Calculated properties

crystal & space group & case & theory & remark & result \\
\hline
beta-gallium(III) oxide & C2/m & Fe(Ga)–Zn(Ga), charge 0, spin 2, on the Ga site with 4 O at a mean 1.84 Å and the Ga site with 6 O at a mean 2.00 Å, about C1 symmetry, nucleus: Ga with 6 O at 1.92 to 2.06 Å, 3.07 Å from the atom with the most spin & r²SCAN on HSE06 geometries & - & e²qQ/h for ⁶⁹Ga 18.1 MHz; N↑ − N↓ in the atom's Voronoi cell 0.006 electrons \\
luzonite-type Ga0.75Al0.25As & - & Mn(Al) center, chemically ordered alloy, elemental reservoirs (Δμi = 0 for all species) & rev-vdW-DF2 with HSE06 band edges & not checked against measurements & defect formation enthalpy with the Fermi energy at midgap 1.51 eV; stable charge state q at midgap EF -1 e \\
a 5-atom Ti cluster on bare GaN(10-10) & - & lowest form found, unreacted with the surface & r²SCAN+rVV10 & this method missed its lab check; rests on an intact structure that is metastable against reacting with the surface & formation energy per atom with respect to bulk metal 0.52 eV; cohesive energy per atom of the adsorbed cluster, including its bonding to the surface, vs. free atoms (positive = bound) 4.35 eV; reaction energy for dissociation into adsorbed fragments of 3 and 2 atoms -0.83 eV \\
amorphous InGaZnO4 capped with amorphous SiO2 & - & O vacancy with added H (charge +1; 1.3 Å into the amorphous SiO2 from the interface; nearest its centre are H at 0.0 Å, O at 1.0 Å and O at 1.5 Å) in a stack & PBEsol on HSE06 geometries & atoms' shifts narrowly missed their lab check; one small model of the interface; includes a wider rearrangement of the stack; atoms move off their sites; the passivant doesn't stay bonded at the defect; a lower structure may be missing & initial-state O 1s core-level shift (CLS) in binding energy due to the defect for a single atom at 3.4 Å from its centre (2nd highest in value of 3 inequivalent sites there) 0.21 eV; initial-state contribution to the defect-induced O 1s binding-energy shift ΔEB of an individual atom 3.4 Å from the defect center (algebraically largest of 3 distinct shifts at that distance) 0.59 eV; defect-induced O 1s core-level binding energy shift (initial-state approximation, single atom at 3.5 Å from the defect centre, lower-valued of 2 groups there) -0.18 eV; defect-induced ΔEB(O 1s) (initial state, one atom 3.5 Å from the defect center, higher of 2 distinct values there) 0.23 eV \\
interstitial H near the interface of HfO2/SiO2 on Si(001) (model 2) & - & 0.6 Å into the Si from interface 4, the lower (001) face of Si against SiO2, bonded to 1 O at charge +1, bonded to 1 Hf + 1 Si at charge -1 & HISS & one site in one model; a metastable level in HSE06; its depth differs with its charge; the same calculation in HSE06 missed its lab check & energy of the 0/-1 charge transition level above the valence-band maximum of silicon 0.40 eV \\
amorphous GeSe2 & - & reaction Se-Se + H2 → Se-H + H-Se of one molecule with one Se-Se bond, at one 2.41 Å bond picked for a low transition state, with the attacked Se bonded to 1 Ge and 1 Se, and the leaving Se to 1 Se and 1 Ge at an angle of 96° to the bond, at the transition state & r²SCAN+rVV10 & a learned potential made the glass & Bader atomic charge Q of the attacked selenium centre -0.46 e; Bader charge on the leaving Se atom -0.29 e; q_Bader(attacking H of the molecule) 0.08 e; net Bader charge on the transferring H -0.09 e \\
bare NiSi(010), in the setting Pnma, whose b is the shortest axis & - & Cl atom (bonded to W, and to Si of the surface; one of 2 alike) of intact adsorbed WCl5, coverage 0.89 per nm² & r²SCAN ΔSCF on r²SCAN+rVV10 geometries & its lab check passed, but had no case like this; the thin slab distorts; the surface is metastable, as it has a lower form; at best metastable, as a reacted form is lower & Cl 2p3/2 binding energy (referenced to the Fermi level, calibrated to one measured line) 199.13 eV \\
bare rutile SnO2(110) & - & reaction Sn* + iPrOH(g) → Sn(OiPr)* + H* (on O) at a top Sn atom (originally bonded to 5 O), 1.29 nm² cell & HSE06-D3(BJ)//r²SCAN+rVV10 & not checked against measurements; a state may be metastable; sensitive to the slab's thickness & ΔE of ligand uptake -2.18 eV \\
a single Sb adatom on Rh(100) & - & - & r²SCAN+rVV10 & the program warned about an electronic state & energy change on swapping places with a surface atom 1.367 eV \\
amorphous HfO2 with a surface OH density of 6.7 nm⁻² & - & band of the O-H stretch of hydrogen-bonded OH bonded to two Hf (the lower in wavenumber of 2 such; one mode per cell) at the reacting site after the step O-H* + O-HfCl3* → (O)2HfCl2* + HCl (earlier: HfCl4 binds at O-H and loses Cl as HCl), slab model with a cell area of 1.2 nm² & rev-vdW-DF2 & one small patch, and a learned potential made the glass; the product may have lower forms & mean bond distance of the stretching bonds 0.986 Å \\
bixbyite indium(III) oxide & - & Zn(In)–V(In), on In bonded to 6 O at 2.18 Å on average and In bonded to 6 O at 2.19 Å on average, magnetization 2 μB per cell at charge 0 and 1 μB per cell at charge -1 & HSE06 & the carrier changes its orbital on the way; the host also self-traps holes; from an extrapolated curve; such barriers missed their lab check, and real ones can be far lower & classical h⁺ capture barrier (CCD curve crossing, q_initial = -1) 0.01 eV; Marcus barrier for valence-band hole capture by the -1 charge state 0.00 eV \\
the reaction Ru(cyclo[CCHCHCHCH])(CH3)(CO)2* → Ru(CH3)(CO)2* + cyclo[CCHCHCHCH]* on Ru(0001) & - & - & harmonic transition-state theory on r²SCAN+rVV10//rev-vdW-DF2 & the same calculation in rev-vdW-DF2 missed its lab check on barriers; a ligand is bound by another atom than usual & log10(k_rev/s⁻¹) at 300 °C, per site at unit coverages 10.4 \\
bare Cu(100) & - & recoil ejection of Cu from the surface, kick 25° from the outward normal at a random open azimuth to the Cu atom, which has 8 Cu-Cu bonds to the surface and is outermost, 1.01 nm² cell at 0 K & r²SCAN & - & mean length of the Cu-Cu bonds anchoring it to the surface, before the kick 2.50 Å; atoms-in-molecules (AIM) charge on the kicked Cu before the impulse -0.02 e; average net atomic charge (Bader) per Cu atom bonded to it before the recoil is applied 0.00 e \\
gaseous IrO2 & - & name: iridium dioxide & binary-encounter-Bethe (BEB) theory on G0W0 levels//ωB97X-D3(BJ) & not checked against measurements & Maxwellian EII rate coefficient at kT_e = 2 eV 1.3e-16 m³/s; Maxwellian EII rate coefficient at kT_e = 3 eV 1.3e-15 m³/s; Maxwellian EII rate coefficient at kT_e = 5 eV 9.6e-15 m³/s; Maxwellian EII rate coefficient at kT_e = 10 eV 5.4e-14 m³/s \\
gas-phase dissociative ionization e⁻ + GaH(NMe2)2 → Ga(NMe2)2⁺ + H + 2 e⁻ & - & - & CCSD(T)//ωB97X-D3(BJ) & not checked against measurements & thermochemical threshold at 0 K 9.71 eV \\
amorphous oxide with a metal composition of In:Ga:Zn = 3:2:1 & - & In atom (neighbours O at 2.11, 2.20, 2.21, 2.25 and 2.40 Å; H at 1.85 Å; nearest metal Ga at 3.16 Å; 1.85 Å from the defect) at interstitial H (charge -1; as H on metal; nearest metals In at 1.8 Å, In at 1.9 Å, In at 2.7 Å, In at 3.0 Å and Zn at 3.2 Å) & HSE06 on r²SCAN geometries & such values missed their lab check, which had only other elements; a learned potential made the glass; usually not the lowest form at this charge & ¹¹⁵In nuclear quadrupole coupling constant (C_Q) -258 MHz; electric field gradient asymmetry parameter 0.68 \\
Se vacancy with added 2 F near the interface of amorphous Al2O3 on monolayer WSe2 & - & interface 1, 1.6 Å deep in the monolayer WSe2 & HSE06+D3(BJ) & one site in one model; includes a wider rearrangement of the stack; not checked against measurements & passivation energy with atoms taken from or released to F2 molecules, EF at mid-gap of 1L WSe2 (negative exothermic) -7.67 eV; passivation reaction energy (negative if exothermic) from 2 HF, releasing H2 (Fermi level at mid-gap of monolayer WSe2) -1.86 eV \\
amorphous oxide of In and Zn in the atomic ratio 5:1 & - & In atom (with a share of the trapped electrons; neighbours O at 2.13, 2.14 and 2.15 Å; nearest metal Zn at 2.65 Å; 4.02 Å from the defect) at interstitial H (charge -1; as a hydroxyl; nearest metals In at 2.5 Å, In at 2.6 Å, In at 2.6 Å, In at 2.8 Å and In at 2.9 Å) & r²SCAN & such values missed their lab check, which had only other elements; a learned potential made the glass; it may ionize in a larger cell; metals trap two of the electrons, and in HSE06 such forms are almost never as stable as charge +1 & ¹¹⁵In nuclear quadrupole coupling constant (C_Q) -318 MHz; electric field gradient asymmetry parameter 0.36 \\
reaction of aqueous H3PO4 with the B(NH2)(OH)–NHB(NH2)2 cluster (BN model) breaking the B–N bond & - & 1 M etchant, 3 more waters treated explicitly, associative channel & ωB97M-V/SMD//B3LYP-D4 & this method missed its lab check & electronic energy of the reactant complex relative to the isolated reactants -72.7 kJ mol⁻¹; TS1 electronic energy relative to infinitely separated reactants (B-O bond forming, H transferring) -60.2 kJ mol⁻¹; ΔE_elec of the first intermediate (adduct) vs. separated reactants -113.8 kJ mol⁻¹; electronic energy of TS2 (2 H transfers) relative to the separated reactants -73.3 kJ mol⁻¹; electronic energy of the second reaction intermediate (adduct) measured from the reactants at infinite separation -127.1 kJ mol⁻¹; relative electronic energy of TS3 (B-N scission, separated reactants set to zero) -70.4 kJ mol⁻¹ \\
C replacing O near the interface of an amorphous Al2O3 layer on amorphous In3GaZn2O8 & - & within non-crystalline In3GaZn2O8, 5.3 Å from interface no. 1 & HISS & one site in one model; shallow levels aren't counted; includes a wider rearrangement of the stack & charge state stable throughout the band gap of amorphous In3GaZn2O8 6 e \\
ferroelectric o-phase (Pca21) Hf0.5Zr0.5O2 (001) layer between two grounded O-terminated IrO2 (100) contacts & - & 8 cation planes thick, ordered alloy, rutile IrO2 strained to fit the film, abrupt single-domain model, polarization counted from cubic fluorite, with 1/2 O removed and 1/2 F added for each outermost cation at its top interface, polarized away from the top interface & RPBE on r²SCAN+rVV10 geometries & not checked against measurements & normal component of the electric field within the film (negative if directed against the polarisation) -6.4 MV/cm \\
sinoite (disilicon dinitride oxide) & - & Al(Si)–P(Si), charge -1, spin 1/2, about C1 symmetry, nucleus: O with 2 Si at 1.61 to 1.62 Å, 3.88 Å from the atom with the most spin & HSE06 & this charge is never the stable one & net p-electron spin within the atom's projector augmented-wave sphere 0.003 electrons \\
A-type lanthana & - & N(O)–V(La), charge -3, spin 1/2, on the O site with 6 La at a mean 2.73 Å, about C1 symmetry, nucleus: La with 6 O at 2.28 to 2.84 Å and 1 N at 2.73 Å, 2.73 Å from the atom with the most spin, mean of 2 alike & r²SCAN on HSE06 geometries & - & N↑ − N↓ in the atom's Voronoi cell -0.003 electrons \\
H-terminated 4H-SiC(0001) (one H per top Si) with 6.1 H per nm² replaced by Cl & - & in-plane supercell area: 0.98 nm2 & r²SCAN+rVV10 & on the hexagonally stacked one of this polytype's two terraces; this method missed its lab check on level shifts & ΔV_vac relative to the unmodified surface, referenced to the bulk-like potential in the slab interior 0.64 eV \\